DFT results

PdZn₂₈O₃₀ (#8); HSE06; calculated fundamental gap including spin–orbit effects 2.12 eV; calculated density 5.70 g/cm3; formation energy with respect to competing phases 36 meV atom⁻¹
Ta₁₆Ca₇TeO₄₈ (#8); r2SCANh; calculated fundamental gap including spin–orbit effects 1.66 eV; calculated density 7.25 g/cm3; formation energy with respect to competing phases 96 meV atom⁻¹
Y18MnMo5O36 (P1); r2SCAN+U; calculated fundamental gap including spin–orbit effects 1.47 eV
Na2InGaGe4N8 (P-4); HSE06; calculated fundamental gap including spin–orbit effects 2.76 eV
Sm₅Sr₁₆K₃As₂S₂₂ (#71); HSE06 (remark: 4f levels left out); calculated fundamental gap including spin–orbit effects 1.87 eV
Tl2Sr11Zn23O36 (Pm); HSE06; calculated fundamental gap including spin–orbit effects 2.65 eV; calculated density 6.31 g/cm3; formation energy with respect to competing phases 68 meV atom⁻¹
IrGa₂₄B₇N₃₂ (#1); HSE06; calculated fundamental gap including spin–orbit effects 1.71 eV; calculated density 5.92 g/cm3; formation energy with respect to competing phases 252 meV atom⁻¹
TlSb31O48 (P1); r2SCANh; calculated fundamental gap including spin–orbit effects 2.04 eV; calculated density 5.76 g/cm3; formation energy with respect to competing phases 41 meV atom⁻¹
Be₈Zn₈PbGe₁₅N₃₂ (#81); B3LYP; calculated fundamental gap including spin–orbit effects 3.52 eV; calculated density 5.70 g/cm3; formation energy with respect to competing phases 90 meV atom⁻¹
In8Ga3AlAs12 (P1); HSE06; calculated fundamental gap including spin–orbit effects 0.61 eV; calculated density 5.37 g/cm3; formation energy with respect to competing phases 9 meV atom⁻¹
Sc₃InS₈H₄ (#156); HSE06; calculated fundamental gap including spin–orbit effects 2.36 eV
Th₅Y₅La₅H₄O₂₀F₆ (#8); HSE06; calculated fundamental gap including spin–orbit effects 5.57 eV; calculated density 7.01 g/cm3; formation energy with respect to competing phases 36 meV atom⁻¹
SnCd₇Mg₁₆Se₈S₁₆ (#6); HSEsol; calculated fundamental gap including spin–orbit effects 1.89 eV; calculated density 3.47 g/cm3; formation energy with respect to competing phases 83 meV atom⁻¹
RuSn₇Zr₂₄O₆₄ (#215); HSE06; calculated fundamental gap including spin–orbit effects 3.69 eV
Ta₈PdSr₁₁O₃₂ (#3); HSE06; calculated fundamental gap including spin–orbit effects 3.27 eV; calculated density 6.40 g/cm3; formation energy with respect to competing phases 95 meV atom⁻¹
Nb₄La₁₁TlO₂₈ (#6); HSE06; calculated fundamental gap including spin–orbit effects 3.46 eV; calculated density 6.41 g/cm3; formation energy with respect to competing phases 21 meV atom⁻¹